Task: estimate the DFT-r2SCAN result for the (011) face of Ca$_{3}$HfSi$_{2}$O$_{9}$ in P2$_{1}$/c.
Answer: surface energy σ 1.3 J/m²

Q: What does DFT-r2SCAN give for the (010) face of Ag$_{2}$CdSiTe$_{4}$ in Pmn2$_{1}$?
A: The surface energy σ is 0.1 J/m².

Task: estimate the DFT-PBEsol result for the (32-51) surface of TiNb6Al in R-3m.
Answer: surface energy σ 2.5 J/m²

Q: What does DFT-r2SCAN give for the (110) face of alpha-PbO2-type MgF$_{2}$?
A: The surface energy σ is 0.8 J/m².

Q: What does r2SCAN+rVV10 give for the (111) face of ZnCo$_{2}$Se$_{4}$ in Fd-3m (treated as non-magnetic)?
A: The surface energy σ is 1.1 J/m².

Task: estimate the DFT-PBEsol result for the (11-5) face of Cs$_{3}$Ag$_{2}$ in C2/m.
Answer: surface energy σ 0.1 J/m²

Q: What does r2SCAN+rVV10 give for the (20-21) face of PdPt$_{2}$Te$_{3}$ in P6$_{3}$/mmc?
A: The surface energy σ is 0.7 J/m².

Q: What does DFT-r2SCAN give for the (210) surface of BaSrGaTaO6 in F-43m?
A: The surface energy σ is 1.4 J/m².

Q: What does r2SCAN+rVV10 give for the (110) surface of rock-salt SnSe in Fm-3m?
A: The surface energy σ is 0.4 J/m².

Task: estimate the r2SCAN+rVV10 result for the (001) face of α-PbO.
Answer: surface energy σ 0.2 J/m²

Q: What does DFT-r2SCAN give for the (100) face of Ac$_{2}$MgO$_{4}$ in I4/mmm?
A: The surface energy σ is 1.1 J/m².

Q: What does r2SCAN+rVV10 give for the (101) face of P$_{4}$O$_{6}$Se in P2$_{1}$/c?
A: The surface energy σ is 0.2 J/m².

Task: estimate the DFT-r2SCAN result for the (331) face of TlNi$_{2}$O$_{4}$ in Fd-3m.
Answer: surface energy σ 1.2 J/m²

Q: What does DFT-r2SCAN give for the (211) surface of NbV2Si in P42/mmc?
A: The surface energy σ is 2.3 J/m².

Task: estimate the DFT-r2SCAN result for the (001) face of LaRu$_{2}$As$_{2}$ in I4/mmm.
Answer: surface energy σ 0.8 J/m²

Task: estimate the DFT-r2SCAN result for the (01-15) face of Ta$_{16}$CuGa$_{7}$C$_{4}$ in R3m.
Answer: surface energy σ 2.6 J/m²

Q: What does r2SCAN+rVV10 give for the (210) face of RbAgCdTe$_{2}$ in Pnma?
A: The surface energy σ is 0.4 J/m².

Task: estimate the DFT-PBEsol result for the (221) face of CoNi$_{3}$H$_{8}$ in Pm-3m (treated as non-magnetic).
Answer: surface energy σ 0.9 J/m²

Q: What does DFT-r2SCAN give for the (101) face of Cu$_{2}$GeTe$_{2}$S in Imm2?
A: The surface energy σ is 0.3 J/m².

Q: What does DFT-r2SCAN give for the (01-13) surface of TmGeO in P-3m1 (remark: may be polar)?
A: The surface energy σ is 1.2 J/m².

Task: estimate the DFT-r2SCAN result for the (112) face of GdYH$_{2}$O$_{2}$ in I-42d (remark: may be polar).
Answer: surface energy σ 1.1 J/m²

Task: estimate the r2SCAN+rVV10 result for the (001) face of TlNbSe$_{3}$ in P2$_{1}$/c.
Answer: surface energy σ 0.4 J/m²

Task: estimate the r2SCAN+rVV10 result for the (110) face of ZB GaAs.
Answer: surface energy σ 0.9 J/m²
Experimentally, it has a surface energy of 0.76 J/m² ((110) face, fracture surface energy).

Task: estimate the r2SCAN+rVV10 result for the (02-21) face of TlCu$_{3}$In$_{7}$Te$_{12}$I in R3 (remark: may be polar).
Answer: surface energy σ 0.5 J/m²

Task: estimate the DFT-r2SCAN result for the (01-12) face of Ca$_{6}$La$_{6}$ScGa$_{6}$Al$_{6}$Hf$_{6}$SbO$_{48}$ in R-3.
Answer: surface energy σ 1.4 J/m²

Task: estimate the DFT-r2SCAN result for the (211) surface of ZrNb7 in Im-3m.
Answer: surface energy σ 2.2 J/m²

Task: estimate the DFT-r2SCAN result for the (30-31) face of RhSn in P6/mmm.
Answer: surface energy σ 1.4 J/m²

Task: estimate the DFT-r2SCAN result for the (60-1) face of B-phase VO$_{2}$.
Answer: surface energy σ 0.9 J/m²

Q: What does DFT-r2SCAN give for the (103) surface of BeAlCrSe4 in Imma (remark: may be polar)?
A: The surface energy σ is 0.6 J/m².

Task: estimate the r2SCAN+rVV10 result for the (001) face of Cs$_{2}$NaNiPd$_{2}$RhTe$_{6}$ in C2/m (treated as non-magnetic).
Answer: surface energy σ 0.3 J/m²

Task: estimate the DFT-r2SCAN result for the (001) face of AgInS$_{2}$ in P4$_{1}$2$_{1}$2.
Answer: surface energy σ 0.4 J/m²

Q: What does DFT-r2SCAN give for the (10-1) face of CdZnSbAs in P2$_{1}$/c (remark: perhaps lowered by a distortion)?
A: The surface energy σ is 0.5 J/m².